formula	symmetry	case	theory	remark	surface energy [J/m²]
Cd1 Se3 Te2 Zn4 (010) surface	Imm2	8.4 Å thin film	vdW-DF-C09	doubtful: it includes the strain energy of another functional's geometry	0.49
Hf1 N4 Zr3 (110) surface	P4/mmm	9.1 Å thin film	r2SCAN	-	1.62
SrPd2Al	P63/mmc	(10-10) surface, 11.3 Å film	PET-OMAD-S (machine-learned potential)	-	1.30
Ti3Ni2Si4	C2/m	(001) surface, 13.6 Å film	MACE-MPA-0 (machine-learned potential)	-	1.86
RhSn4	I41/acd	(001) surface, 17.4 Å film	HSE06	doubtful: it includes the strain energy of another functional's geometry	0.56
Ag2 Ti1 (10-11) surface	P6/mmm	11.1 Å thin film	EAM (force field)	doubtful: the reference from which the result counts may be unsound	1.01
C2 Mo2 Nb1 W1 (001) surface	P21	12.1 Å thin film	r2SCAN	-	3.28
Hf1 Si4 Ti1 (110) surface	Pmma	7.6 Å thin film	PET-OMat-S (machine-learned potential)	-	1.56
H2 S1 Se1 Y2 (11-20) surface	P-3m1	7.5 Å thin film	r2SCAN	-	1.06
Hf5 N4 (001) surface	I4/m	9.1 Å thin film	HSEsol	doubtful: it includes the strain energy of another functional's geometry	1.79
B1 Ru1 (100) surface	I41md	8.5 Å thin film	rev-vdW-DF2	doubtful: it includes the strain energy of another functional's geometry	3.52
F4 Zr1 (001) surface	P21/c	3.8 Å thin film	PBEsol	-	0.48